Calculations on aqueous-phase [HfCl(H2O)7]3+ (DD-8 geometry, singlet) with ωB97M-V/SMD//B3LYP-D4 with 12 explicit outer waters yield a total intrinsic atomic orbital (IAO) charge on the outer waters of 0.91 e.
Calculations on substitutional P on the Ti site 1.0 Å below the Si-terminated C49-TiSi2(021) surface (axes a < c < b, P relaxes off the site) with rev-vdW-DF2 (remark: this method missed its lab check on pure metals; the real surface would probably be partly covered by its own adatoms; metastable, as the impurity lies lower away from the site) yield a ΔE_sub (P from PH3(g) − 3/2 H2(g), Ti to Ti(s)) of 2.38 eV.
With harmonic free energies on rev-vdW-DF2, we obtain for F adatom overlayer on Hf/N-terminated HfN(100) (surface cell area 1.03 nm²) (remark: not checked against measurements; rough, and ignores reactions; a lower bound, as no denser layer was counted) an equilibrium areal density of the adsorbate at 200 °C and a F2 pressure of 10 Pa of 19.5 per nm², an equilibrium areal density of the adsorbate at 300 °C and a F2 pressure of 10 Pa of 19.5 per nm² and an equilibrium areal density of the adsorbate at 400 °C and a F2 pressure of 10 Pa of 19.5 per nm².
Calculations on germanium-doped monoclinic Hf0.5Zr0.5O2, S.G. P21/c, 6.25% cation-site doping, 3.12% of O sites vacant and uncompensated (zero stress, one Hf15Zr15Ge2O62 special quasirandom structure (SQS)) with DFT-HSE06 (remark: not checked against measurements) yield a pseudocubic short-axis length of 5.138 angstrom, an intermediate-length cell edge in the pseudocubic setting of 5.178 angstrom and a longest pseudocubic axis of 5.325 angstrom.